First-principles data

reaction Ni(CH2CHCH2)(Cp)* + H* → Ni(CH2CHCH2)* + CpH* on Si-terminated NiSi2(111) precovered with 5.2 H per nm², 1.15 nm² cell by harmonic transition-state theory on rev-vdW-DF2 (remark: this method missed its lab check on clean surfaces' barriers; the barrier may be too high, as the path starts above the reactants' lowest state; the barrier may be too low, as DFT didn't follow the whole path; a lower path may have been missed; DFT didn't follow the whole path; may be too fast, as any rise to the separated fragments isn't counted) -> log10(kf/s⁻¹) at 200 °C, per site at unit coverages 2.2, log10(kf/s⁻¹) at 300 °C, per site at unit coverages 4.2, log10(kf/s⁻¹) at 400 °C, per site at unit coverages 5.6
amorphous indium gallium zinc oxide with an atomic ratio of In:Ga:Zn = 1:4:1, O atom (bonded to 2 Ga and 1 Zn at 1.84 to 2.03 Å), defect-free, quenched sample 8 by DFT-r2SCAN (remark: such values missed their lab check; a learned potential made the glass) -> ¹⁷O quadrupole coupling constant (C_Q) 3.74 MHz, electric-field-gradient (EFG) asymmetry η 0.49